Computed values

BiSb3Se6, 2D slab, +0.75% biaxial strain in its plane / HSE06@PBE / theoretical smallest direct gap 1.285 eV
ordered Cd0.4Zn0.6S0.6Se0.4 (R3m, #160) / GGA-PBE / theoretical smallest direct gap 0.873 eV
Mg2SiO4 (P-3m1, #164), at 7.5 GPa / LDA / theoretical smallest direct gap 5.148 eV [expt.: Mg2SiO4 (forsterite, Pnma) at ambient pressure: band gap = 8.4 eV (single crystal)]
Y6AlN7 (C2/m, #12) / HSEsol / theoretical smallest direct gap 1.681 eV
cubic ScN, +2.25% shear strain between [001] and [110] / HSE06 / theoretical smallest direct gap 1.943 eV [expt.: unstrained ScN (rock-salt, Fm-3m): smallest direct gap = 2.1 eV]
PbZrO3 (Amm2), -1.6% biaxial strain in the (010) plane / r²SCAN / theoretical smallest direct gap 3.350 eV
InB3As4 (P-43m) / LDA (remark: doubtful: the gap is so narrow that the bands may be crossed or inverted) / theoretical smallest direct gap 0.131 eV
ordered Hf0.5Ti0.5O2 (P-4m2, #115), at 5 GPa / PBE0 / theoretical smallest direct gap 4.657 eV
chalcopyrite CuGaTe2 (I-42d, #122) / HSEsol / theoretical smallest direct gap 1.294 eV [expt.: band gap = 1.23 eV (chalcopyrite)]
InAl2Sb3 (P3m1) / GW (G0W0@PBE) / theoretical smallest direct gap 1.266 eV
ordered Mg0.5Zn0.5SiN2 (Pc, #7) / HSE06@PBE / theoretical smallest direct gap 5.537 eV
lonsdaleite (C) (P63/mmc) / GW (G0W0@PBE) / theoretical smallest direct gap 6.675 eV [expt.: C (diamond, Fd-3m): smallest direct gap = 7.3 eV (298 K)]